Computed values

compound	case	functional	Si-Ga bond distance at the defect in the 64-site cell with one k-point [Å]	net μ_spin [μB]
germanium	Ga_Ge-Si_Ge complex, experimental lattice constants, q = -1, C_3v point group	r²SCAN	2.386	0